## Ni3Ge (space group P63/mmc)
DFT-PBEsol results
volume: 11.0 Å³ per atom